With r²SCAN, we obtain for copper chromium diselenide (CuCrSe2) (R3m) an average Bader volume of Cu of 14.8 Å3, an average Bader volume of Cr of 10.8 Å3 and an average Bader volume of Se of 25.4 Å3.